| Compound | Symmetry | System | Method | Remark | Result | measured |
|---|---|---|---|---|---|---|
| P-3m1 MgCl2(0001) on P63mc CdS(11-20) | - | - | r2SCAN+rVV10 with HSE06 band edges | - | ΔEv (MgCl2 relative to CdS) -2.36 eV; ΔEc (MgCl2 relative to CdS) 2.45 eV | - |
| LiCl(100)/tetragonal ZrO2(001) interface | - | - | r2SCAN+rVV10 with HSE06 band edges | - | ΔEv (LiCl relative to ZrO2) 0.201 eV; ΔEc (LiCl relative to ZrO2) 2.40 eV | - |
| Th4Cr2Ni2Si6CSe2 | I4/mmm | (001) slab | r2SCAN | - | specific surface energy 0.4 J m⁻² | - |
| I4/m Ba2CaWO6(101) on P63/mmc MoTe2(0001) | - | - | r2SCAN+rVV10 with HSE06 band edges | - | ΔEv (Ba2CaWO6 relative to MoTe2) -0.212 eV; ΔEc (Ba2CaWO6 relative to MoTe2) 2.82 eV | - |
| LiCl(100)/La2O2Te(102) interface | - | - | r2SCAN+rVV10 with HSE06 band edges | - | ΔEv (LiCl relative to La2O2Te) -3.15 eV; ΔEc (LiCl relative to La2O2Te) 2.13 eV | - |
| SnO(001)/InGaP2(100) [zincblende (110)] | - | - | r2SCAN+rVV10 | - | work per unit area to separate the interface into two free surfaces 0.506 J m⁻²; shortest interatomic distance across the interface 2.94 Å; interface dipole potential step ΔV -0.867 eV | - |
| CaTiO3(100)/Lu2O3(110) interface | - | - | r2SCAN+rVV10 with HSE06 band edges | - | ΔEv (CaTiO3 relative to Lu2O3) -1.24 eV; ΔEc (CaTiO3 relative to Lu2O3) -3.03 eV | - |
| Ag(100)/perovskite CaSnO3(010) stack | - | - | r2SCAN+rVV10 with HSE06 band edges | this method failed a lab check: a barrier's change between two metals on one substrate | Ec − EF at the interface 1.21 eV; EF − Ev at the interface 3.00 eV | - |
| Im-3m Mo(100) on Pmc21 AlGaN2(010) [wurtzite (10-10)] | - | - | r2SCAN+rVV10 | this method failed a lab check: work of separation | work per unit area to separate the interface into two free surfaces 2.95 J m⁻² | - |
| Ag(110)/MgI2(0001) stack | - | - | r2SCAN+rVV10 with HSE06 band edges | this method failed a lab check: a barrier's change between two metals on one substrate | Ec − EF at the interface 0.775 eV; EF − Ev at the interface 3.36 eV | - |
| Fe(110)/BeTe(110) stack | - | - | r2SCAN+rVV10 with HSE06 band edges | this method failed a lab check: a barrier's change between two metals on one substrate | Ec − EF at the interface 1.18 eV; EF − Ev at the interface 1.20 eV | - |
| Ga2AsP(100) [zincblende (110)]/GaP(110) interface | - | - | r2SCAN+rVV10 with HSE06 band edges | - | ΔEv (Ga2AsP relative to GaP) 0.375 eV; ΔEc (Ga2AsP relative to GaP) -0.0780 eV | - |
| bilayer Mn2Ga2S5 | - | - | r2SCAN+rVV10 | - | interlayer normal stiffness 44.1 GPa/nm; shear stiffness Ks 12.3 GPa/nm; van der Waals gap (nucleus to nucleus) 3.17 Å | - |
| CaO(100)/SiO2(001) (I-42d) interface | - | - | r2SCAN+rVV10 with HSE06 band edges | - | ΔEv (CaO relative to SiO2) 1.27 eV; ΔEc (CaO relative to SiO2) -1.25 eV | - |
| I4/mmm Ba2HfS4(110) on I4/mmm Ba2ZrS4(110), fit 2 | - | - | r2SCAN+rVV10 | - | work per unit area to separate the interface into two free surfaces 1.29 J m⁻²; shortest interatomic distance across the interface 2.47 Å; interface dipole potential step ΔV 0.0478 eV | - |
| Al0.3125In0.6875P/Zn0.8125Mg0.1875S0.1875Se0.8125 heterostructure on Ge(110) | - | - | HSE06 + spin-orbit coupling | - | ΔEv (Al0.3125In0.6875P relative to Zn0.8125Mg0.1875S0.1875Se0.8125) 0.698 eV; calculated band gap of Al0.3125In0.6875P 2.00 eV; calculated band gap of Zn0.8125Mg0.1875S0.1875Se0.8125 2.61 eV | - |
| ErOsIr | Imma | - | r2SCAN | - | E_form -0.6 eV atom⁻¹ | - |
| Fm-3m NaF(100) on C2/c Lu2SiO5(10-1) | - | - | r2SCAN+rVV10 with HSE06 band edges | - | ΔEv (NaF relative to Lu2SiO5) -2.82 eV; ΔEc (NaF relative to Lu2SiO5) -0.502 eV | - |
| bilayer ScPSe4 | - | - | r2SCAN+rVV10 | - | interlayer normal stiffness 41.2 GPa/nm; shear stiffness Ks 13.6 GPa/nm; van der Waals gap (nucleus to nucleus) 1.76 Å | - |
| Ti5Si3(0001)/tetragonal ZrO2(101) stack | - | - | r2SCAN+rVV10 with HSE06 band edges | this method failed a lab check: a barrier's change between two metals on one substrate | Ec − EF at the interface 1.21 eV; EF − Ev at the interface 4.49 eV | - |
| Si(110)/AlN(11-20) | - | - | r2SCAN+rVV10 | - | work per unit area to separate the interface into two free surfaces 2.36 J m⁻²; shortest interatomic distance across the interface 1.80 Å; interface dipole potential step ΔV 1.53 eV | - |
| Gd3ZrO | Pm-3m | - | r2SCAN | the crystal is unstable | energy released on reaction with solid magnesium 0.45 eV per Mg atom | - |
| film of Al0.5Ti0.5O1.5N0.17 on GaN | - | - | dielectric-dependent PBE0 | a learned potential made the glass | calculated forbidden gap width of the dielectric 4.87 eV | - |
| Ti3AlN(100)/hexagonal BN(0001), fit 2 | - | - | r2SCAN+rVV10 | this method failed a lab check: work of separation | work per unit area to separate the interface into two free surfaces 0.410 J m⁻² | - |
| In in contact with InP(100) | - | - | r2SCAN with HSE06 band edges | this method failed a lab check: a barrier's change between two contacts on one III–V crystal; this method failed a lab check: a barrier's change between two nitrides or other such compounds on Si or Ge | Ec − EF at the interface 0.414 eV; EF − Ev at the interface 0.922 eV | In on InP: Schottky barrier for electrons 0.3 eV (n-type, approximate typical value) |
| Fm-3m PbS(100) on Cmc21 Al4CO4(010) | - | - | r2SCAN+rVV10 with HSE06 band edges | - | ΔEv (PbS relative to Al4CO4) 3.34 eV; ΔEc (PbS relative to Al4CO4) -1.43 eV | - |
| ferroelectric orthorhombic ZrO2(210)/ZnO(11-20) interface | - | - | r2SCAN+rVV10 with HSE06 band edges | - | ΔEv (ZrO2 relative to ZnO) -0.181 eV; ΔEc (ZrO2 relative to ZnO) 2.80 eV | - |
| F-43m BN(110) on P-43m Cu3TaS4(110) | - | - | r2SCAN+rVV10 with HSE06 band edges | - | ΔEv (BN relative to Cu3TaS4) -1.68 eV; ΔEc (BN relative to Cu3TaS4) 1.26 eV | - |
| Fm-3m SrCl2(110) on Ama2 Sr2SnS4(100), fit 2 | - | - | r2SCAN+rVV10 with HSE06 band edges | - | ΔEv (SrCl2 relative to Sr2SnS4) -2.23 eV; ΔEc (SrCl2 relative to Sr2SnS4) 0.833 eV | - |
| HfSi(210)/AlGaN2(100) [wurtzite (11-20)] | - | - | r2SCAN+rVV10 | this method failed a lab check: work of separation | work per unit area to separate the interface into two free surfaces 2.21 J m⁻² | - |
| Pnma Cs2S(100) on P42/nmc HfO2(100) | - | - | r2SCAN+rVV10 | - | work per unit area to separate the interface into two free surfaces 0.657 J m⁻²; shortest interatomic distance across the interface 2.68 Å; interface dipole potential step ΔV -2.38 eV | - |
| P63/mmc BN(0001) on I4/mmm Ca2ZnN2(001), fit 2 | - | - | r2SCAN+rVV10 with HSE06 band edges | - | ΔEv (BN relative to Ca2ZnN2) -4.01 eV; ΔEc (BN relative to Ca2ZnN2) -0.0944 eV | - |